With r²SCAN, we obtain for the Cd_{Ti} defect (site 2 of 2) in Ti3La4O12 in R-3, #148 (sublattice concentration 1/6) a net spin magnetic moment per cell of 2 μ_B and a maximum local spin moment of 0.542 μ_B.

Calculations on the neutral Mg_{Pd} defect (site 3 of 4) in Pd9FeMg2 in P4/mmm, #123 (48-atom supercell) with r²SCAN (remark: doubtful) yield a net spin magnetic moment per cell of 18.13 μ_B.

Calculations on the In_{As} defect in CdAs2 in I4122, #98 (sublattice concentration 1/16) with SCAN+rVV10 yield a net spin magnetic moment per cell of 0.015 μ_B and a maximum local spin moment of 0.000 μ_B.

With PBEsol, we obtain for the Ir_{Sn} defect in SnCaO3 in R-3, #148 (sublattice concentration 1/8) a net spin magnetic moment per cell of 1 μ_B and a maximum local spin moment of 0.525 μ_B.

Calculations on the Sb_{S} defect in SO3 in P21/c, #14 (sublattice concentration 1/8) with LDA yield a net spin magnetic moment per cell of 0.999 μ_B and a maximum local spin moment of 0.374 μ_B.

Calculations on the P_{O} defect in TaLaBa2O6 in R-3, #148 (sublattice concentration 1/18) with optB88-vdW (remark: doubtful: the moment doesn't fit the electron count, so bands are partly filled on this k-mesh) yield a net spin magnetic moment per cell of 0.604 μ_B and a maximum local spin moment of 0.405 μ_B.

Calculations on the neutral Nb_{Cr} defect in a sheet of Cr2NbSe6 (27-atom supercell) with PBEsol (remark: doubtful) yield a net spin magnetic moment per cell of 11.9 μ_B.

With r²SCAN, we obtain for the Hg_{In} defect in InBiAg2S4 in Pmn21, #31 (sublattice concentration 1/4) a net spin magnetic moment per cell of 0.912 μ_B and a maximum local spin moment of 0.093 μ_B.

Calculations on Ag substituting for Cd (site 4 of 6) in Cd6STe5 in P3m1 (1 in 18) with r2SCAN+D3(BJ)-ATM (remark: doubtful) yield a net spin magnetic moment per cell of 0.423 μ_B and a maximum local spin moment of 0.056 μ_B.

Calculations on C substituting for P (site 4 of 5) in In5GaP5As in P3m1 (1 in 20) with r²SCAN (remark: doubtful) yield a net spin magnetic moment per cell of 0.468 μ_B and a maximum local spin moment of 0.049 μ_B.

With r2SCAN+D3(BJ), we obtain for Zn substituting for Sb in stibioclaudetite (SbAsO3) in P21/c (1 in 8) a net spin magnetic moment per cell of 1 μ_B and a maximum local spin moment of 0.149 μ_B.

Calculations on the Ba_{Na} defect in VNa2KO4 in I-42m, #121 (sublattice concentration 1/8) with r2SCAN+D3(BJ)-ATM yield a net spin magnetic moment per cell of 1 μ_B and a maximum local spin moment of 0.202 μ_B.

Calculations on the neutral V_{Mn} defect in Mn2TiO6 in P-31m, #162 (27-atom supercell) with PBEsol (remark: not the ground state) yield a net spin magnetic moment per cell of 11 μ_B and a maximum local spin moment of 2.301 μ_B.

With r2SCAN+D3(BJ)-ATM, we obtain for the Na_{Ta} defect in M'-type TaYO4 (12.5% Na doping) a net spin magnetic moment per cell of 4 μ_B and a maximum local spin moment of 0.812 μ_B.

With r2SCAN+rVV10, we obtain for the Cr_{Cu} defect in CuSiO3 in Pmma, #51 (sublattice concentration 1/6) (remark: not the ground state) a net spin magnetic moment per cell of 7 μ_B and a maximum local spin moment of 2.503 μ_B.

With LDA, we obtain for V substituting for Zn in stannite Cu2ZnGeS4 in I-42m (1 in 4) (remark: doubtful: the moment doesn't fit the electron count, so bands are partly filled on this k-mesh) a net spin magnetic moment per cell of 1.741 μ_B and a maximum local spin moment of 1.553 μ_B.